Calculated properties

Cd<sub>2</sub>CuIr<sub>4</sub>Mn [P4/mmm] by PET-OMat-S (machine-learned potential) → V/N 15.3 Å³/atom
Li3PSe4 [Pmn21], -2.4% biaxial strain in the (010) plane, other dimensions held by r²SCAN (remark: doubtful: two programs disagree under PBEsol) → E(ε) − E(0) 5.504 meV/atom